1. Cu6 adsorbed on single-layer 1T-SnS₂, lowest total energy among the structures sampled, no cluster-surface reaction: GGA-PBEsol (remark: the same calculation in r2SCAN+rVV10 missed its lab check; a much lower form may have been missed; a larger cell may hold a lower, longer shape; rests on an intact structure that is metastable against reacting with the surface) dissociation energy into adsorbed 3-atom and 3-atom clusters 1.67 eV
2. Cu6 adsorbed on single-layer 1T-PtSe₂, lowest total energy among the structures sampled, no cluster-surface reaction: rev-vdW-DF2 (remark: the same calculation in r2SCAN+rVV10 missed its lab check; rests on an intact structure that is metastable against reacting with the surface) dissociation energy into adsorbed 3-atom and 3-atom clusters 1.89 eV